We ran r²SCAN+rVV10 on Ba2GaBiSb (Pmmn) and found that its resistivity times mean free path along worst axis is 183 ×10⁻¹⁶ Ω m².
We ran DFT-r2SCAN on monoclinic calcium indium phosphide Ca<sub>3</sub>In<sub>2</sub>P<sub>4</sub> (C2/c) and found that its electron mass (at 2° from c) is 0.50 m_e, its electron mass (along b) is 0.92 m_e and its electron mass (at 2° from the normal to the bc plane) is 2.2 m_e.